Calculated properties

According to HSE, Na5Ga2 (R-3m) has a calculated bandgap of 0.0 eV.

At the GGA-PBEsol level, SrY2F8 (#12) shows a volume of 13 Å³ per atom.

According to GGA-PBEsol, Cu3ScAl2O6 (#12) has a static relative permittivity of 12.

According to LDA, CdHg2In3Sb3O3 (#8) (remark: doubtful: it includes the strain energy of another functional's geometry) has a formation energy per atom of -0.4 eV/atom.